First-principles data

a-WO3 vs. a-SiO2 substrate pair (the former modeling W native oxide with 4.1 OH/nm², the latter with 4.1 OH/nm²), initial uptake of tricarbonyl(trimethylenemethane)ruthenium after the inhibitor butylphosphonic acid (100 Pa; a layer with a one-molecule gap in each cell wherever it stays), precursor partial pressure 10 Pa; transition-state theory on r2SCAN+rVV10 (no better than guessing on published processes) (remark: this method missed its lab check on sticking probabilities; first steps on ideal surfaces, not a film's selectivity; one patch of a glass that a learned potential made; the reference surface relaxed to a lower form; the slab has a lower form; this approach missed its lab check on selectivity; uptake on SiO2 may be too high; uptake on oxidised W is rough); log10 of the uptake rate on oxidised W over that on SiO2 (150 °C): 15.4